formula, space group, system, theory, remark, result
rhombohedral AgCd2Mg4Rh, R-3m, -, PBEsol, -, mean density of states in a window of roughly ±0.2 eV centred on EF 0.342 states/eV per atom
MnCu3Zn4, P4/mmm, -0.75% biaxial strain in the (100) plane, MS1, -, mean density of states in a window of roughly ±0.2 eV centred on EF 0.317 states/eV per atom; spin polarisation near the Fermi level -23.16 %; largest local magnetic moment (spin contribution) 2.926 μB
trigonal Ce2O2S, P-3m1, "+3% biaxial strain in the (0001) plane, other dimensions held", PBEsol, doubtful, mean density of states in a window of roughly ±0.2 eV centred on EF 2.780 states/eV per atom
monoclinic Au4Co4W, Cm, -, PBEsol, -, mean density of states in a window of roughly ±0.2 eV centred on EF 0.964 states/eV per atom; spin polarisation near the Fermi level -42.06 %; largest local magnetic moment (spin contribution) 1.636 μB
rhombohedral GePd3RuSi3, R3, on the lattice of RuCo3GeSi3, PBEsol, -, mean density of states in a window of roughly ±0.2 eV centred on EF 0.310 states/eV per atom
Ni5Pt3, I-4m2, -, optPBE-vdW, -, mean density of states in a window of roughly ±0.2 eV centred on EF 1.670 states/eV per atom; spin polarisation near the Fermi level -49.83 %; largest local magnetic moment (spin contribution) 0.709 μB
hexagonal AgCu7, P-6m2, -, revTPSS, -, mean density of states in a window of roughly ±0.2 eV centred on EF 0.316 states/eV per atom
Cu3Ag3In2, R-3m, -3% biaxial strain in the (10-10) plane, r²SCAN, "doubtful: the k-mesh, or the interpolation on it, may be too coarse", mean density of states in a window of roughly ±0.2 eV centred on EF 0.274 states/eV per atom
tetragonal CNSc2Y6, P4/mmm, -, LAK, -, mean density of states in a window of roughly ±0.2 eV centred on EF 1.321 states/eV per atom
B5N4Sb, Imm2, on the lattice of B5N4As, PBEsol, -, mean density of states in a window of roughly ±0.2 eV centred on EF 0.102 states/eV per atom
Rh6IrPt, P4/mmm, -, PBEsol, -, mean density of states in a window of roughly ±0.2 eV centred on EF 1.245 states/eV per atom
orthorhombic HfMo2Si4Ti, Pmm2, -, r²SCAN+rVV10, -, mean density of states in a window of roughly ±0.2 eV centred on EF 0.422 states/eV per atom
rhombohedral CGe7Si2, R3m, -, MS2, -, mean density of states in a window of roughly ±0.2 eV centred on EF 0.060 states/eV per atom
tetragonal CaLaMg, I4mm, -, HSE06, -, mean density of states in a window of roughly ±0.2 eV centred on EF 0.815 states/eV per atom; Fermi velocity averaged over the Fermi surface 3.492 10⁵ m/s
tetragonal AlLaO, P4/nmm, +1% biaxial strain in the (001) plane, LDA, -, mean density of states in a window of roughly ±0.2 eV centred on EF 0.566 states/eV per atom
cubic Ag3BiO4, P-43m, -, r²SCAN+D3(BJ), -, mean density of states in a window of roughly ±0.2 eV centred on EF 0.433 states/eV per atom